Q: What does HSE06 ΔSCF on r2SCAN geometries give for W on Hf's site next to Zr on Hf's site in monoclinic HfO2 (P21/c) (charge +2, atom: O with 1 W at 1.87 Å, 1 Hf at 2.20 Å and 1 Zr at 2.28 Å, 1.9 Å from the defect) (remark: such values missed their lab check)?
A: The ΔE$_B$(O 1s) relative to the same site in the perfect lattice is 1.42 eV and the ΔE$_B$(O 1s) relative to the perfect-crystal O site average is 1.16 eV.

Q: What does HSE06 give for Li on Al's site next to Mg on Al's site in wurtzite AlN (P63mc) (charge 0, spin 3/2, about Cs symmetry, nucleus: Al with 4 N at 1.87 to 1.89 Å, 5.0 Å from the atom with the most spin, mean of 2 alike)?
A: The ²⁷Al quadrupolar coupling constant is 3.66 MHz, the asymmetry parameter η is 0.51, the Voronoi atomic spin population ρ is -0.002 electrons, the s-orbital spin population in the atom's PAW sphere is -0.003 electrons, the spin-up minus spin-down p occupation in the atom's PAW sphere is -0.005 electrons and the d contribution to the site's PAW-sphere spin magnetisation is 0.004 electrons.

Task: estimate the transition-state theory on r2SCAN+rVV10 with PBEsol's prefactor result for a lone Ru adatom on two epitaxial Co monolayers strained to the in-plane lattice of the underlying Rh(111) (remark: not checked against measurements; the search for paths was incomplete; a lower site may have been missed; it's partly embedded in the top layer; functionals disagree on its spin; the added element's arrangement is assumed).
Answer: k$_{hop}$ per path along the easiest direction (T = 25 °C) 910000 s⁻¹, k$_{hop}$ per path along the easiest direction (T = 100 °C) 1.9e+07 s⁻¹, k$_{hop}$ per path along the easiest direction (T = 250 °C) 6.4e+08 s⁻¹ and k$_{hop}$ per path along the easiest direction (T = 400 °C) 4.4e+09 s⁻¹

Q: What does r2SCAN give for Ca on Ti's site at the I2 stacking fault on (0001) in Ti (P63/mmc) (remark: this method probably overstates the magnetism)?
A: The nearest-neighbour distance of Ca at the site closest to the fault plane is 3.017 Å, the d$_{NN}$(Ca) far from the fault is 2.998 Å and the defect relaxation volume away from the fault, in the bulk-like region is 11.3 Å³.

Task: estimate the ωB97M-V//r2SCAN+rVV10 result for the ligand transfer F* + HCOOH → HCOO* + HF, which hands HCOO to a top Zr atom (originally bonded to 6 F) on ZrF$_4$(-111) in the β phase (surface area of 1.80 nm² per cell) (remark: r2SCAN+rVV10 missed its lab check on barriers; the barrier may be largely the molecule's release from another site; the saddle may be that of another motion).
Answer: E$_a$ from the adsorbed state 1.56 eV, energy of the transition state relative to the isolated reactants 0.29 eV and reverse activation energy from the adsorbed products -0.01 eV

Task: estimate the r2SCAN+rVV10 result for AlN in the flat-layer P6_3/mmc-type hexagonal structure (planarity imposed), with Zn on 12.5% and Sn on 12.5% of cation sites (zero external stress, random alloy modelled by one Al$_{36}$Zn$_6$Sn$_6$N$_{48}$ SQS) (remark: not checked against measurements).
Answer: energy relative to the wurtzite phase 271.9 meV per formula unit

Q: What does ωB97M-V/SMD//B3LYP-D4 with no outer waters give for the aqueous species Hf(C$_{10}$H$_{14}$N$_2$O$_8$)(H$_2$O)$_2$²⁺ (square antiprismatic, singlet, ligand bound by 2 amine N and 4 carboxyl O, protonated at carboxyl O ×2; ligand, in any protonation state: ethylenediaminetetraacetate)?
A: The ε$_{HOMO}$ is -10.712 eV, the ε$_{LUMO}$ (orbital may be diffuse) is 0.429 eV, the implicit-solvent free energy of solvation is -924.9 kJ mol⁻¹ and the dipole moment μ about the centre of mass is 20.52 D.

Q: What does r2SCAN+rVV10 give for polar Pca2₁ Hf$_{0.5}$Zr$_{0.5}$O$_2$ containing Mg on 6.25% of cation sites together with compensating O-site vacancies on 3.12% of O sites (Hf$_{15}$Zr$_{15}$Mg$_2$O$_{62}$ SQS supercell, one configuration, matched to the polar phase's (111) plane at -2% biaxial strain, own lowest-energy orientation)?
A: The effective coordination number of O is 3.4 and the mean O bond length is 2.117 Å.

Q: What does LAK on r2SCAN geometries give for an In atom (bonded to 6 O; 3.61 Å from the defect) at an O vacancy (charge +2; the missing O was bonded to 1 In, 1 Ga and 2 Zn; nearest metals Ga at 2.3 Å, Zn at 2.3 Å, Zn at 2.5 Å, In at 2.6 Å and Zn at 3.1 Å) in amorphous In-Ga-Zn oxide (In:Ga:Zn = 3:2:1) (remark: such values missed their lab check, which had only other elements; a learned potential made the glass)?
A: The ¹¹⁵In nuclear quadrupole coupling constant (C_Q) is -192 MHz.

Q: What does LAK on r2SCAN geometries give for an In atom (bonded to 6 O; 3.89 Å from the defect) at an O vacancy with one H 2.7 Å away (charge -1; as H on metal; the missing O was bonded to 2 In and 1 Zn; the metals nearest to the vacant site are Zn at 1.7 Å, In at 1.7 Å, In at 2.3 Å, Zn at 3.2 Å and In at 3.3 Å) in amorphous InGaZnO4 of low density (5.53 g/cm³) (remark: such values missed their lab check, which had only other elements; a learned potential made the glass; metals trap two of the electrons, and in HSE06 such forms are almost never as stable as charge +1; the sign means little, as η is near 1)?
A: The ¹¹⁵In nuclear quadrupole coupling constant (C_Q) is 320 MHz.

Task: estimate the RPBE//r2SCAN+rVV10 result for the reaction Fe(hfac)2* → Fe vacancy + Fe(hfac)2(g) at a top Fe atom (originally bonded to 5 Cl) on FeCl2(10-14) (1.50 nm² cell) (remark: not checked against measurements; includes a rearrangement of the surface; its electronic state is in doubt; the vacancy's form may be peculiar to r2SCAN+rVV10).
Answer: desorption energy (E$_{des}$) of the etch product -2.30 eV

Q: What does harmonic transition-state theory on optB88-vdW//rev-vdW-DF2 give for N$_2$H$_4$* dissociation to NH$_2$NH* + H* on Cl/Ir(111) with 7.8 Cl atoms/nm² (in-plane cell area 1.03 nm²) (remark: the same calculation in rev-vdW-DF2 missed its lab check on clean surfaces' barriers; the barrier may be too high, as the path starts above the reactants' lowest state; the layer rearranges into a higher form than its reference, and a lower one may exist; the search may have missed a lower arrangement of the layer)?
A: The lg(k$_{rev}$/s⁻¹) at 300 °C, site-normalised, unit coverages is 6.2.

Task: estimate the HSE06 result for hydrogen interstitial near the heterointerface of an amorphous Y$_2$O$_3$ film on amorphous SiO$_2$ (5.6 Å from interface 2 on the a-Y$_2$O$_3$ side, q = +1: 1 O + 1 Y neighbours, q = -2: 4 Y neighbours) (remark: one site in one model).
Answer: integrated spin density in charge state +1 0.00 μB, minimum bond length at the H atom (H–O bond), charge state +1 0.966 Å and intrinsic atomic orbital charge, H atom, q = +1 0.35 e

Q: What does LDA on r2SCAN+rVV10 geometries give for the 180° domain wall on (010) in polar orthorhombic (Pca21) Hf0.750Zr0.250O2 (with the tetragonal pattern reversed and the polar layers in register, which is locally Pbca, one random arrangement of 168 sites) (remark: not checked against measurements)?
A: The mean DW motion barrier, flat wall, one step, O kept in its cation tetrahedron is 601 mJ/m².

Q: What does r2SCAN give for a complex of substitutional silver on the zinc site and substitutional aluminum on the zinc site in zincite (ZnO) (charge +1, C1 symmetry, local vibrational mode: the highest of 8, mainly a stretch of O-Al)?
A: The normalized kinetic energy distribution (KED) weight in the mode for a neighboring O atom 1.75 Å away from the defect's Al is 0.61, the proportion of the vibrational mode's kinetic energy localised on the aluminum of the defect is 0.36 and the inclination to the c axis of the motion of the aluminum atom in the defect is 69 deg.

Task: estimate the r2SCAN result for Mg migration by the interstitial mechanism in TaC (Fm-3m).
Answer: Bader atomic charge of magnesium in the transition-state configuration 1.56 e, μ(Mg) at the transition state 0 μB, relaxation volume at the saddle point 20.9 Å³, closest Mg-C contact in the saddle-point configuration 1.89 Å and closest Mg-Ta contact in the saddle-point configuration 2.21 Å

Q: What does PBEsol ΔSCF on HSE06 geometries give for a Si atom (bonded to 1 O at 1.67 Å, 2 N at 1.73 to 1.77 Å and 1 Si at 2.36 Å; 1.3 Å from the defect's centre; 1.1 Å into the amorphous Si2N2O from the interface) at an O vacancy (charge 0; 0.5 Å into the amorphous Si2N2O from the interface) in a stack of Si2N2O on Si(001) (remark: atoms' shifts narrowly missed their lab check; one small model of the interface; the frozen core made Si's shifts 12% too large in test molecules)?
A: The ΔE$_B$(Si 2p) relative to the same atom in the defect-free system is -0.53 eV, the Si 2p core-level shift in the initial-state approximation, with respect to the same atom in the absence of the defect is 0.02 eV and the final-state component of the Si 2p CLS vs. the same atom in the defect-free cell is -0.55 eV.

Task: estimate the PBEsol result for the band of the C-C stretch of CH3 bonded to C (one mode per cell) at the reacting site after the step Hf-O-H* + ZnEt2 → Hf-O-ZnEt* + C2H6 (earlier: HfCl4 binds at O-H and loses Cl as HCl, then H2O replaces the grafted group's Cl with OH, releasing HCl (three times)) on (101) surface of α-cristobalite SiO$_2$ with 4.9 Q³ silanols/nm² (in-plane cell area of 1.6 nm²) (remark: not checked against measurements; another conformer than in r2SCAN+rVV10; the product may have lower forms; rough, from few k-points).
Answer: IR intensity per cell summed over both in-plane directions 26 km/mol

Q: What does r2SCAN+rVV10 give for the band of the antisymmetric N-H stretch of weakly hydrogen-bonded NH2 bonded to Si (one mode per cell) at the reacting site after the step N-HfCl3* + N2H4 → N-HfCl2(NHNH2)* + HCl (earlier: HfCl4 binds at N-H and loses Cl as HCl) on β-phase Si$_3$N$_4$ (0001) surface with areal densities of 6.0 NH$_2$/nm² and 6.0 NH/nm² (in-plane cell area of 1.5 nm²) (remark: not checked against measurements; the product may have lower forms)?
A: The integrated IR absorption intensity per cell, polarised along the surface normal is 5.4 km/mol.

Task: estimate the HSE06 on r2SCAN geometries result for GaSb (F-43m) with Be on 6.25% of the Ga sites (1.1×10²¹ cm⁻³) (periodic array of neutral dopants, at the undoped r2SCAN+rVV10 lattice, no spin-orbit coupling) (remark: not checked against measurements).
Answer: Fermi level position below the VBM in a rigid-band model of the undoped host with the same number of holes 0.386 eV and N(E$_F$) of the undoped host with rigid bands at the same hole concentration 4.7e+21 per eV per cm³

Task: estimate the r2SCAN on HSE06 geometries result for a complex of substitutional iron on the gallium site and substitutional hafnium on the gallium site in β-Ga$_2$O$_3$ (charge +1, spin 5/2, on the Ga site with 6 O at a mean 2.00 Å and the Ga site with 6 O at a mean 2.00 Å, about C1 symmetry, nucleus: Ga with 4 O at 1.83 to 1.86 Å, 3.29 Å from the atom with the most spin).
Answer: ⁶⁹Ga quadrupole coupling constant 13.3 MHz and Voronoi atomic spin population ρ 0.007 electrons

Q: What does HISS give for a Ga vacancy near the interface of SiO2 on GaN(1-100) (1.5 Å into the GaN from interface 2, at a site bonded to 4 N) (remark: one site in one model; the defect moves or rebonds away from this site; the same calculation in HSE06 missed its lab check)?
A: The ε(+3/+1) − E$_{VBM}$, GaN is 1.14 eV and the ε(+1/0) − E$_{VBM}$, GaN is 0.55 eV.

Task: estimate the r2SCAN+rVV10 result for a single Pt adatom on Al(110) (remark: this method missed its lab check on metal adatoms; one such structure, met by chance).
Answer: adsorption energy from the free atom, once it has entered or rearranged the surface -8.089 eV

Task: estimate the r2SCAN+rVV10 result for hexagonal La$_2$O$_3$(0001) dosed from the pristine state to 5.8 adsorbed HCl per nm² (surface area of 1.20 nm² per cell) (remark: a rebuilt layer, which a real surface needn't reach; from a provisional projection).
Answer: ICOHP(Cl-La), mean for added Cl bonded to 3 La -2.31 eV and avg. Cl-La bond order from ICOBI, added Cl on 3 La 0.36